Calculated properties

compound & symmetry & method & B$_0$ [GPa] \\
\hline
hexagonal caesium auride oxide & P6$_3$/mmc, No. 194 & HSE & 7 \\
rhombohedral Y$_4$Ir$_2$Pd & R$\bar{3}$m, No. 166 & PET-MAD-S 1.6 (machine-learned potential) & 82 \\
tetragonal SrLa$_4$Pt$_4$ & I4/m, No. 87 & SevenNet-l3i5 (machine-learned potential) & 47 \\
trigonal Ni$_2$AuSn$_2$ & P3m1, No. 156 & SevenNet-0 (machine-learned potential) & 119 \\
monoclinic FrAu$_3$Se$_2$ & C2/m, No. 12 & r²SCAN & 13 \\
tetragonal Pd$_3$RhNi$_4$As$_2$P$_2$ & I4mm, No. 107 & PET-OMat-S (machine-learned potential) & 164 \\
rhombohedral La$_2$PbSnO$_6$ & R3, No. 146 & r²SCAN & 97 \\
monoclinic Cs$_3$TlGa$_2$O$_6$ & C2/m, No. 12 & GGA-PBEsol & 98 \\
tetragonal ordered Mg$_3$In$_{0.5}$Al$_{0.5}$ & P4/mmm, No. 123 & GGA-PBEsol & 44 \\
Pd3In2As & Cmc21 & GGA-PBEsol & 124 \\
monoclinic La$_2$Cd$_3$Ga$_2$ & C2/m, No. 12 & SevenNet-0 (machine-learned potential) & 54 \\
CdSn4Se5 & I4/m & GGA-PBEsol & 55 \\
Ba2RhAuN & P4/mmm & PET-OMat-S (machine-learned potential) & 59 \\
orthorhombic Ir$_4$Ag$_2$Rh & Cmcm, No. 63 & PET-OMat-S (machine-learned potential) & 202 \\
Lu2Sc2CS3 & Cmmm & PET-OMAD-S (machine-learned potential) & 104 \\
NaO & P-6m2 & WC & 47 \\